C1b MnPtSb by DFT-r2SCAN → density of states within about 0.2 eV of the Fermi level 0.301 states/eV per atom, mean Fermi velocity 8.152 10⁵ m/s, spin polarisation near the Fermi level 42.44 %, shear modulus (Hill average) 35.37 GPa, Young's modulus (Hill average) 96.47 GPa, elastic constant C11 151.5 GPa
HfSSe, sheet, +2.4% biaxial strain in its plane by GLLB-SC → theoretical smallest direct gap 2.132 eV
cubic double perovskite Sr2GaSbO6 by PW91 (remark: doubtful) → hole mass (harmonic mean over directions) 1.104 m_e
cubic SrVO3 (Pm-3m) by DFT-HSE06 (remark: doubtful) → net magnetic moment 0.20 μB per atom
RuPt2NiSi2 (R-3m) by LAK (remark: doubtful: it includes the strain energy of another functional's geometry) → formation energy -0.03 eV per atom
Sr2NiTeO6 (P4/mcc) by DFT-r2SCAN (remark: not the ground state; doubtful: it includes the strain energy of another functional's geometry) → energy relative to the I4/m order 120.0 meV/atom
YScGaN3 (P3m1), -3% isotropic strain within the (0001) plane by PET-OMAD-S (machine-learned potential) → volume 11.0 Å³ per atom
Al2CS (R3m), +1% uniaxial strain along [11-20] by DFT-PBE → volume 16.0 Å³ per atom
Cu2ZnSnO4 (P-3m1) by MACE-MPA-0 (machine-learned potential) → elastic constant C44 17.07 GPa
AlB5As6 (Amm2) by revPBE (remark: doubtful: it includes the strain energy of another functional's geometry) → formation energy 0.43 eV per atom
2H-AgNiO2 (P63/mmc) by DFT-PBE → net magnetic moment 0.24 μB per atom
K4MnPtF12 (R-3m) by DFT-PBE → net magnetic moment 0.17 μB per atom